r2SCAN gives chalcopyrite AgGaTe2 (-0.5% [110] uniaxial strain) a m_e* of 0.08 m_0.